DFT results

Neutral C in an interstitial position in C49 HfSi2 in Cmcm (periodic cell with 30 atoms) was studied in GGA-PBEsol, where its largest atomic shift in the host crystal equals 0.268 Å.
A neutral Te self-interstitial in ReMoS3Te in P3m1 (periodic cell with 24 atoms) was studied in PBE+D3(BJ), where its largest atomic shift in the host crystal equals 3.058 Å.
Neutral H in an interstitial position in ZrAl3-type TlPd3 in I4/mmm (periodic cell with 32 atoms) was studied in r²SCAN, where its largest atomic shift in the host crystal equals 0.019 Å.
A neutral In self-interstitial in In2PAs in R3m (periodic cell with 32 atoms) was studied in GGA-PBEsol, where its largest atomic shift in the host crystal equals 0.309 Å.
Within PBE+D3(BJ), a neutral S self-interstitial in GaInS2 in P-6m2 (periodic cell with 32 atoms) is found to have a largest atomic shift in the host crystal of 0.796 Å.
A neutral Zr self-interstitial in ZrHf3O8 in Pmm2 (periodic cell with 24 atoms) was studied in GGA-PBE, where its largest atomic shift in the host crystal equals 0.205 Å.
Within GGA-PBEsol, a neutral vacant O site (next to 1 Ti) in TiZrBa2O6 in Amm2 (periodic cell with 30 atoms) is found to have a largest atomic shift in the host crystal of 0.357 Å.
Within GGA-PBEsol, neutral H in an interstitial position in AlGaIn2S6 in R3 (periodic cell with 30 atoms) is found to have a largest atomic shift in the host crystal of 0.336 Å.
Within GGA-PBE, neutral H in an interstitial position in Co5NaO3F5 in Cm (periodic cell with 28 atoms) (remark: not the ground state) is found to have a largest atomic shift in the host crystal of 0.265 Å.
A neutral vacant O site (site 3 of 4) in NbTaY2O8 in C2 (periodic cell with 24 atoms) was studied in GGA-PBEsol, where its largest atomic shift in the host crystal equals 0.241 Å.